crystal & symmetry & theory & formation energy [eV/atom] \\
\hline
V$_{3}$MoCu$_{4}$Al$_{4}$ & I4mm & r2SCAN & -0.22 \\
Rb$_{2}$KTeH & P4/mmm & PET-OMat-S (machine-learned potential) & -0.67 \\
Os$_{6}$AlSi & P4/mmm & HSE06 & 0.39 \\
BaMgAu2 & R-3m & LDA & -0.68 \\